First-principles data

Ni3ZnC (Pm-3m), +1.6% biaxial strain in the (001) plane, other dimensions held by DFT-r2SCAN → nearest-neighbor distance averaged over all atoms 2.037 angstrom, shortest bond length from Zn to its first coordination sphere 2.660 angstrom, longest Zn–neighbour distance in the first coordination sphere 2.681 angstrom
SiN2 (Pa-3), uniaxially strained by +2% along [111] by r2SCAN+D3(BJ) → lowest optical-branch frequency at the BZ center (negative for an imaginary mode) 415.6 cm^-1, ⟨ε∞⟩ 5.230, polarization-averaged long-wavelength refractive index 2.287, birefringence n∥ − n⊥ relative to the optic axis 0.028
Na2TlInBr4 (P2/m) by DFT (LDA) (remark: without LO-TO splitting) → highest phonon wavenumber at q = 0 (without LO–TO splitting) 162 cm^-1
Ti4NiAg (P4/mmm) by PET-OMat-S (machine-learned potential) → V/N 16.0 Å³/atom